* aluminium nitride, Hf dopant on an Al site next to a Si dopant on an Al site, charge +1, spin 1/2, about C1 symmetry, nucleus: Al with 4 N at 1.88 to 1.91 Å, 5.33 Å from the atom with the most spin: DD-PBE0 on HSE06 geometries (remark: sensitive to the k-mesh) aluminum-27 nuclear quadrupole coupling eQV_zz/h 1.68 MHz, Voronoi atomic spin population ρ 0.004 electrons